- MgHgZn2S4 (space group R3m), (11-20) surface, 7.8 Å film: HSEsol conduction band minimum below the vacuum level 3.7 eV
- Ag2 Li2 P2 Sr1 (space group R-3m), (10-11) slab, 11.0 Å film: DFT-r2SCAN conduction band minimum below the vacuum level 3.0 eV
- chalcopyrite BeGeAs2, (1 1 0) slab, 3.8 Å film: DFT (LDA) conduction band minimum below the vacuum level 4.5 eV
- TiMoGe4 (space group F222), (110) surface, 8.5 Å film: DFT-HSE06 conduction band minimum below the vacuum level 4.1 eV
- AgBSe2, neutral Se vacancy (4-fold site) in a sheet, 32-atom cell: DFT-PBEsol (remark: doubtful) conduction band minimum below the vacuum level 4.3 eV
- alpha-PbO2-type SnO2, (1 1 0) slab, 7.3 Å film: DFT-PBEsol conduction band minimum below the vacuum level 5.9 eV [experimental value: SnO2 (P42/mnm): electron affinity = 4.5 eV]
- S4 Sn1 Te1, two-dimensional (2D) nanosheet: DFT-r2SCAN conduction band minimum below the vacuum level 5.1 eV
- Pb3 Se1 Te2 (space group Immm), (0 0 1) slab, 13.4 Å film: DFT-PBEsol conduction band minimum below the vacuum level 4.3 eV
- Cd1 Hg2 Se5 Zn2 (space group Imm2), (1 0 0) slab, 4.2 Å film: DFT-PBEsol conduction band minimum below the vacuum level 3.9 eV
- cubic double perovskite Ba2HoTaO6, (1 1 0) slab, 11.9 Å film: DFT-PBEsol (remark: doubtful: the run may have ended in a false, metastable or unconverged electronic or spin state) conduction band minimum below the vacuum level 4.2 eV
- K1 Na2 Sb1 (space group Fm-3m), (1 1 0) slab, 5.4 Å film: DFT-r2SCAN conduction band minimum below the vacuum level 2.0 eV [experimental value: K1 Na2 Sb1 (Fm-3m): electron affinity = 1 eV]
- Cl4 Li1 Tl1 (space group C2/m), two-dimensional (2D) nanosheet, 1 layer: DFT (LDA) conduction band minimum below the vacuum level 5.7 eV
- Ag1 Ba1 I3 (space group C2/m), (0 0 1) slab, 20.3 Å film: DFT-HSE06 conduction band minimum below the vacuum level 2.2 eV
- O5 Sr2 Zn3 (space group Immm), (0 1 0) slab, 8.4 Å film: vdW-DF3-opt1 conduction band minimum below the vacuum level 3.2 eV
- Ga3N2P (space group Imm2), (100) surface, 10.2 Å film: BEEF-vdW conduction band minimum below the vacuum level 4.2 eV
- MnBiS2Cl (space group Pnma), (010) surface, 7.7 Å film: DFT-r2SCAN (remark: not the ground state) conduction band minimum below the vacuum level 3.8 eV